| compound | symmetry | system | functional | remark | result |
|---|---|---|---|---|---|
| Al6N5As | R32 | - | rVV10 | - | minimum optical phonon frequency ω_min at the Γ point (imaginary modes negative) -147.2 1/cm |
| Mo3WS8 | #44 | +1% [100] uniaxial strain | r2SCAN | doubtful | average electron effective mass 0.59 m₀ |
| HfSn3Te8 | #166 | - | r2SCAN | doubtful: it includes the strain energy of another functional's geometry | formation energy per atom -0.31 eV/atom |
| rock-salt vanadium(II) oxide | - | -3% (110) biaxial strain | PBEsol | - | net magnetization 0.00 μB per atom |